Simulation summary

Task: estimate the DFT (r2SCAN) result for crystalline InGaZnO₄ (R3m) at a substitutional Mn doping level of 1.4×10²¹/cm³ (Ga-site fraction 11.1%) (separate Ga and Zn layers, neutral dopants (periodic supercell), pristine r2SCAN lattice, site symmetry C_s) (remark: not checked against measurements; the cell's shape limits the site symmetry).
Answer: interatomic distance from Mn averaged over its first nearest neighbors (1NN) 1.944 Å, shortest distance from Mn to an atom in its first coordination shell 1.907 Å, maximum Mn–ligand bond length 1.966 Å, distance of Mn from the ideal lattice position 0.00 Å and average nearest-neighbor distance of the replaced atom in the undoped crystal 1.932 Å